PW6B95-D3(BJ)//ωB97X-D3(BJ) gives the bimolecular gas-phase exchange MoF5 + BCl3 → MoClF4 + BCl2F (remark: not checked against measurements) an enthalpy change from reactants to products at 298 K of -67.7 kJ/mol.